DFT results

crystal & space group & system & method & remark & result \\
\hline
RuAsTe & P21/c & (001) surface, ending in Te over As & r²SCAN & - & electron work function 4.66 eV \\
monoclinic hafnium oxide & - & $\mathrm{H_{i}}$-$\mathrm{F_{O}}$ pair & HSE & - & metastable trap level E$_{t}$ − E$_{v}$ (-/2-) 5.41 eV; metastable trap depth E$_{c}$ − E$_{t}$ (-/2-) 0.28 eV \\
SrCaF$_{4}$ & R$\bar{3}$m, rhombohedral & $\mathrm{V_{Ca}}$ center, at the defect's most favorable μ limit & r2SCAN with HSE06 band edges & further charges may be stable & defect formation energy at the valence band maximum (q = 0) 4.26 eV; defect formation energy at the valence band maximum (q = -1) 4.45 eV; defect formation energy at the valence band maximum (q = -2) 7.99 eV \\
IrGa$_{2}$ & Cmcm, orthorhombic & neutral $\mathrm{V_{Ga}}$ center, Wyckoff site 8f, x = 0, y = 0.44, z = 0.61, Ga-rich chemical potential & r²SCAN & - & unrelaxed defect formation energy 2.46 eV; change in net magnetic moment 0.0 μB \\